## ZB InAs, Mn incorporated on the In sublattice, defect conc. 1E20/cm3, q = -1, 5 unpaired e⁻, excl. free-carrier scattering
r2SCAN + T-matrix and Boltzmann transport results
remark: this method missed its lab check on dopants that give free carriers; the defect's scattering is probably a little low; leaves out scattering by the defect's spin or reorientation; the change in the bonds probably reaches beyond the atoms calculated; the host's gap nearly or wholly closes in this functional
lattice thermal conductivity at 300 K (with only the defect's force-constant change): 19.6 W/(m K)

## baddeleyite (ZrO2), Nb incorporated on the Zr sublattice, charge -1, spin 1, about C1 symmetry, nucleus: Zr with 7 O at 2.05 to 2.29 Å, 3.43 Å from the atom with the most spin
HSE06 results
remark: hardly checked against measurements for such a metal; the isotropic part is numerically unsure by about 3 MHz; the isotropic part lacks core polarization
isotropic ⁹¹Zr hyperfine coupling a: -2.65 MHz

## rearranged form of amorphous Si3N4 with F and NH, recoil ejection of Si from the surface, kick along the outward normal to the Si atom, which has 4 Si-N bonds to the surface and lies 1.73 Å below the highest atom, 1.16 nm² cell at 0 K
r2SCAN results
remark: a learned potential made the glass
mean length of its Si-N bonds to the surface (before the kick): 1.73 Å
Bader charge of the kicked Si (before the kick): 3.04 e
mean Bader charge of the N bonded to it (before the kick): -2.21 e

## interstitial Si near the interface of SiO2 on Si(001) (model 3), 2.3 Å into amorphous SiO2 from interface 1, bonded to 2 O + 2 Si at charge +2 and to 3 Si at charge -2
HSE06 results
remark: one site in one model; one charge is only metastable; includes a wider rearrangement of the stack; the defect moves or rebonds away from this site; not converged with the cell's size; its depth differs with its charge; this method missed its lab check
transition level above valence band of Si (0/-2): 2.50 eV
transition level below conduction band of Si (0/-2): -1.37 eV
transition level above valence band of amorphous SiO2 (0/-2): 5.95 eV
transition level below conduction band of amorphous SiO2 (0/-2): 1.53 eV

## Zn adatom on Rh(111)
RPBE results
remark: the same calculation in r2SCAN+rVV10 missed its lab check on metal adatoms
adsorption energy from the free atom (negative if bound): -1.234 eV

## surface reaction Ru(CO)5(a) → Ru(CO)4(a) + CO(a) on Al-terminated RuAl(100) with Ru preadsorbed at 22.3 atoms nm⁻², slab area 1.61 × 10⁻¹⁴ cm² per cell
r2SCAN+rVV10//rev-vdW-DF2 results
remark: the same calculation in rev-vdW-DF2 missed its lab check on clean surfaces' barriers; the program warned about an electronic state; an adsorbed state may be short-lived; it may split as it lands; the search may have missed a lower arrangement of the layer; no saddle was found on the path
energy of the proposed path's top above the adsorbed reactant: 0.05 eV

## amorphous In-Ga mixed oxide with a molar In-to-Ga ratio of 1:2, O atom (bonded to 3 Ga; 3.17 Å from the defect) at interstitial H (charge +1; as a hydroxyl; nearest metals Ga at 2.5 Å, Ga at 2.6 Å, Ga at 2.8 Å, Ga at 2.9 Å and In at 3.1 Å)
HSE06 on r2SCAN geometries results
remark: such values missed their lab check; a learned potential made the glass; includes a lasting rearrangement of the glass
quadrupole coupling C_Q of ¹⁷O: 6.10 MHz

## cubic PtAl2 in Fm-3m, #225
RPBE on rescaled r2SCAN geometries results
remark: not checked against measurements
bulk ballistic conductance per area at 300 K (along [1-10]): 0.865 ×10¹⁵ S/m²

## unfunctionalized RuO2(110), ordered monolayer of the sulfonic acid C4H10O3S (R-SO3H → RSO3* + H*, R = butyl, H* on a surface anion), grafting density 3.4 molecules/nm², 2 per simulation cell
BEEF-vdW on rev-vdW-DF2 geometries results
remark: not checked against measurements; r2SCAN+rVV10's magnetism here may be an artefact; without spin, though the layer may be magnetic
reaction energy per molecule (from the uncoated surface and the gas, negative if favourable): -2.32 eV

## β-Ga2O3, Br incorporated on the O sublattice, charge +2, spin 1/2, on the O site with 3 Ga at a mean 1.91 Å, about C1 symmetry, nucleus: Ga with 5 O at 1.90 to 2.05 Å and 1 Br at 2.64 Å, 4.91 Å from the atom with the most spin
HSE06 results
remark: this charge is never the stable one; the isotropic part lacks core polarization
isotropic ⁶⁹Ga hyperfine coupling a: -20.9 MHz
axial ⁶⁹Ga hyperfine coupling b (A∥ = a + 2b): 3.42 MHz

## α-cristobalite SiO2(101) with 4.9 single silanols per nm², band of the Si-O stretch of OH bonded to Si (mixed with the motion of the slab's own bonds; 3 modes per cell) at the reacting site after the step O-H* + HfI4 → O-HfI3* + HI, 1.6 nm² cell
HSE06-D3(BJ) results
remark: such values missed their lab check in r2SCAN+rVV10; the product may have lower forms
harmonic wavenumber (intensity-weighted mean): 980 cm-1

## ZrSiO4 in I41/amd, F on O's site next to N on O's site, charge +1, spin 1/2, about Cs symmetry, nucleus: F with 1 Si at 1.66 Å and 2 Zr at 2.34 to 2.61 Å, part of the defect, 2.61 Å from the atom with the most spin
PBEsol on HSE06 geometries results
net spin on the atom (in its Voronoi cell): -0.001 electrons

## reaction SiHC(CH3)(NCH3)2* → Me-amd* + SiH* on Ni(111), Me-amd: N,N'-dimethylacetamidinate
harmonic transition-state theory on rev-vdW-DF2 results
remark: this method missed its lab check on barriers
log10 of the forward rate constant in s⁻¹ (200 °C): 12.8
log10 of the forward rate constant in s⁻¹ (300 °C): 12.8
log10 of the forward rate constant in s⁻¹ (400 °C): 12.8
log10 of the backward rate constant in s⁻¹ (300 °C, per site at unit coverages): -1.2

## single F atom adsorbed on monolayer 1T-SnS2
r2SCAN+rVV10 results
distance to the nearest S atom (at its lowest site): 1.75 Å
height above the clean surface's outermost atom (at its lowest site): 1.34 Å
Bader charge (at its lowest site): -0.57 e
magnitude of its Hirshfeld spin moment (at its lowest site): 0.18 μB

## S on Si's site with added H near the interface of pseudomorphic Si0.75Ge0.25 on Si(001), 3.3 Å from interface 1 on the Si0.75Ge0.25 side
HSE06 results
remark: one site in one model
net spin moment (charge state +1): 0.00 μB

## 4H-SiC in P63mc, Mo on Si's site, 4H polytype, quasi-cubic (k) Si site, charge +1, 1 unpaired electron, no free-carrier scattering, averaged over directions
HSE06 (partly with r2SCAN force constants) + T-matrix and Boltzmann transport results
remark: the same calculation in r2SCAN missed its lab check on dopants that give free carriers; the defect's scattering is probably a little low; leaves out scattering by the defect's spin or reorientation; rough, as it's largely extrapolated to long waves; rough, as its electronic state depends on the k-points; the force constants are rough
lattice thermal conductivity at 300 K (1e21 defects/cm³): 59.5 W/(m K)

## reaction Ru(hfac)2(CO)2* → Ru(hfac)(CO)2* + hfac* on Ru(0001) precovered with 3.8 NH per nm², 1.59 nm² cell, hfac: hexafluoroacetylacetonate
r2SCAN+rVV10//rev-vdW-DF2 results
remark: the same calculation in rev-vdW-DF2 missed its lab check on clean surfaces' barriers; any barrier to entering the layer is left out; DFT didn't follow the whole path
energy of the transition state relative to the gas-phase reactant: -2.90 eV

## Cu at the [1-10]-tilt Σ11 (113) symmetric grain boundary in fcc Al, sitting substitutionally on Al positions, solute excess counted as 1.08 solute atoms per nm²
LAK + Landauer transport results
remark: the same calculation in r2SCAN missed its lab check on pure metals' clean boundaries; may not be converged
specific resistance added to the clean boundary's: 0.019 fΩ m²
specific resistance: 0.380 fΩ m²
mean electron reflection probability: 34.9 %
Landauer conductance per area: 0.9175 ×10¹⁵ S/m²

## hexagonal La2O3 in P-3m1, #164, complex formed by F incorporated on the O sublattice and Sr incorporated on the La sublattice, charge +1, spin 1/2, on the O site with 6 La at a mean 2.73 Å, about C1 symmetry, nucleus: O with 3 La at 2.34 to 2.49 Å and 1 Sr at 2.43 Å, 3.06 Å from the atom with the most spin
HSE06 results
remark: a lower, rearranged state exists
principal ¹⁷O hyperfine value (smallest in size): 2.36 MHz
principal ¹⁷O hyperfine value (middle in size): 2.48 MHz
principal ¹⁷O hyperfine value (largest in size): -22.4 MHz
core-polarization part of the isotropic ¹⁷O hyperfine coupling: 7.10 MHz

## alpha-GaN, complex formed by Fe incorporated on the Ga sublattice and the N self-interstitial, charge +1, spin 5/2, about C1 symmetry, nucleus: Ga with 4 N at 1.90 to 2.01 Å, 3.47 Å from the atom with the most spin
DD-PBE0 on HSE06 geometries results
remark: a state with opposed spins is lower; not HSE06's ground state; the isotropic part lacks core polarization
isotropic ⁶⁹Ga hyperfine coupling a: 21.7 MHz
axial ⁶⁹Ga hyperfine coupling b (A∥ = a + 2b): 4.69 MHz

## amorphous In-Zn mixed oxide with a molar In-to-Zn ratio of 2:1, O atom (of a hydroxyl; neighbours In at 2.08 Å (which has 5 O), In at 2.10 Å (5 O); H at 0.997 Å; 1.0 Å from the defect) at interstitial H (charge +1; as a hydroxyl; nearest metals Zn at 2.5 Å, In at 2.6 Å, In at 2.7 Å, In at 3.1 Å and Zn at 3.1 Å)
LAK on r2SCAN geometries results
remark: such values missed their lab check; a learned potential made the glass; includes a lasting rearrangement of the glass; the sign means little, as η is near 1
quadrupole coupling C_Q of ¹⁷O: 5.31 MHz
field-gradient asymmetry η: 1

## cyclo[CH2CH2CH2CH2CHCH]* + * → cyclo[CH2CH2CH2CHCHCH]* + H* over Ir(100)
harmonic transition-state theory on r2SCAN+rVV10//rev-vdW-DF2 results
remark: the same calculation in rev-vdW-DF2 missed its lab check on barriers
log10 of the forward rate constant in s⁻¹ (200 °C): 11.4
log10 of the forward rate constant in s⁻¹ (300 °C): 11.6
log10 of the forward rate constant in s⁻¹ (400 °C): 11.8
log10 of the backward rate constant in s⁻¹ (300 °C, per site at unit coverages): 4.9
log10 of the reaction probability per collision from the gas (300 °C): 0.0

## single Si adatom on clean InP(110)
transition-state theory on PBEsol with r2SCAN+rVV10's prefactor results
remark: the same calculation in r2SCAN+rVV10 missed its lab check on barriers; the adatom is metastable, as it's lower once it enters or rearranges the surface
rate per path of hopping in the second easiest direction (25 °C): 0.18 s⁻¹
rate per path of hopping in the second easiest direction (100 °C): 99 s⁻¹
rate per path of hopping in the second easiest direction (250 °C): 130000 s⁻¹
rate per path of hopping in the second easiest direction (400 °C): 7.2e+06 s⁻¹

## W in place of Cu at a Σ5 symmetric tilt grain boundary in FCC Cu (boundary plane (310), tilt axis [001]), tungsten at an areal density of one atom per 0.20 nm² of interface, tensile loading normal to the interface at 0 K, no transverse strain allowed, 40-site bicrystal with a minimum width of 3.6 Å and interfaces 12 Å apart
RPBE results
remark: not checked against measurements; usually a few % past an instability
ideal tensile strength (the highest normal stress): 16.6 GPa

## CH3C(CH2)NCH2/NiSi(010) (Ni/Si-terminated, axis convention b < a < c)
optB88-vdW//rev-vdW-DF2 results
remark: the same calculation in rev-vdW-DF2 missed its lab check
adsorption energy (negative if bound): -3.43 eV
formation energy (against CH4(g), NH3(g) and H2(g)): 2.00 eV

## Si0.5Ge0.5(100)-(2×1), with one Cl on each dimer atom, etch step (*Ge)2(*GeCl)SiCl + Cl(g) → (*Ge)2SiCl2 + *GeCl• (Cl• breaking the Si-Ge dimer bond, from the Si side), at a site where one Si atom starts bonded to Cl at 2.04, Ge at 2.38, Ge at 2.39, Ge at 2.46 Å, 1.22 nm² cell
RPBE//r2SCAN+rVV10 results
remark: not checked against measurements; one random arrangement of the alloy; without the halogen atom's spin-orbit coupling
adsorption energy before reaction (negative if bound): -0.10 eV
reaction energy (from the separated reactants to the product): -1.08 eV

## cubic HfN in Fm-3m, #225, vacancy-mediated migration of Fe, replacing nitrogen, with a nitrogen-site vacancy as its partner
r2SCAN results
Bader charge of Fe (in the lowest state): -2.01 e
magnetic moment of Fe (in the lowest state): 0 μB
relaxation volume (in the lowest state): 10.5 Å³
shortest Fe-Hf distance (in the lowest state): 2.31 Å

## bare rutile GeO2(110), ordered monolayer of C6H6O (R-OH → RO* + H*, R = phenyl, H* on a surface anion), 3.74 molecules per nm², 2 per cell
r2SCAN+rVV10 on rev-vdW-DF2 geometries results
remark: this kind of calculation missed its lab check; sensitive to the slab's thickness; such changes were mostly too negative
change in work function on coating (the step in the vacuum level, with no band bending): -1.35 eV

## tetragonal CuAl2 in I4/mcm, #140, pair of substitutional titanium (replacing aluminum) and interstitial nitrogen atoms, θ-phase, 96 lattice sites per supercell, pair distance 3.74 Å, sharing 1 host neighbour, N sitting next to 4 Al atoms
r2SCAN results
change in the relaxation volume on pairing: 1.8 Å³
largest displacement of a host atom: 0.62 Å
Bader charge of Ti: 1.09 e
shortest Ti-Al distance: 2.65 Å
displacement of Ti off the lattice site: 0.66 Å
Bader charge of N: -2.42 e

## bixbyite In2O3 in Ia-3, Mg on In's site next to Mg on In's site, charge -1, spin 1/2, on the In site with 6 O at a mean 2.18 Å and the In site with 6 O at a mean 2.19 Å, about C1 symmetry, nucleus: O with 1 Mg at 2.10 Å and 3 In at 2.17 to 2.24 Å, 2.62 Å from the atom with the most spin
r2SCAN on HSE06 geometries results
remark: this charge is never the stable one
quadrupole coupling eQVzz/h of ¹⁷O: 1.63 MHz
net spin on the atom (in its Voronoi cell): 0.126 electrons

## amorphous Si2N2O with 1.7 NH2, 3.4 OH and 3.4 NH per nm², C atom (bonded to 3 H and In; one of 3 alike) of intact adsorbed InMe3, coverage 0.85 per nm²
r2SCAN on r2SCAN+rVV10 geometries results
remark: one small patch, and a learned potential made the glass; the surface is metastable, as it has a lower form
Bader charge of C (ground state): -0.45 e
Bader charge of C (with the core hole, counting its charge): -1.22 e
adsorbate's gain of Bader electrons with the core hole (which overstates the charge transfer): 0.09
range of the initial-state C 1s shifts over the like atoms (highest less lowest): 0.07 eV

## gaseous Nb(SH)5, name: pentakis(sulfanyl)niobium
G0W0@ωB97X-D3(BJ)//ωB97X-D3(BJ) results
remark: not checked against measurements
binding energy of occupied level 1 (counted from the highest, with levels of like energy grouped): 9.2 eV
binding energy of occupied level 2 (counted from the highest, with levels of like energy grouped): 9.8 eV
binding energy of occupied level 3 (counted from the highest, with levels of like energy grouped): 10.1 eV
binding energy of occupied level 4 (counted from the highest, with levels of like energy grouped): 10.2 eV
binding energy of occupied level 5 (counted from the highest, with levels of like energy grouped): 10.9 eV
binding energy of occupied level 6 (counted from the highest, with levels of like energy grouped): 11.7 eV